First-principles data

Task: estimate the PET-OMat-S (machine-learned potential) result for TiGe3 (space group I4/mmm) (remark: doubtful: the cell is unstable against strain in DFT).
Answer: second-order elastic constant C11 110.2 GPa, second-order elastic constant C12 116.7 GPa, second-order elastic constant C13 43.06 GPa, second-order elastic constant C33 135.4 GPa and second-order elastic constant C44 -11.52 GPa

Task: estimate the SevenNet-l3i5 (machine-learned potential) result for AlCuTe₂ (space group R-3m).
Answer: second-order elastic constant C11 43.92 GPa, second-order elastic constant C12 22.88 GPa, second-order elastic constant C13 27.11 GPa, second-order elastic constant C33 149.2 GPa and second-order elastic constant C44 1.62 GPa

Task: estimate the PET-MAD-S 1.6 (machine-learned potential) result for Zr2As2S (space group P-3m1) (remark: doubtful: the cell is unstable against strain in DFT).
Answer: second-order elastic constant C11 128.8 GPa, second-order elastic constant C12 28.10 GPa, second-order elastic constant C13 19.79 GPa, second-order elastic constant C33 76.15 GPa and second-order elastic constant C44 -24.24 GPa

Q: What does PET-OMAD-S (machine-learned potential) give for Ga₂CuIr (space group P4/mmm)?
A: The second-order elastic constant C11 is 117.9 GPa, the second-order elastic constant C12 is 202.4 GPa, the second-order elastic constant C13 is 151.7 GPa, the second-order elastic constant C33 is 240.6 GPa and the second-order elastic constant C44 is 81.61 GPa.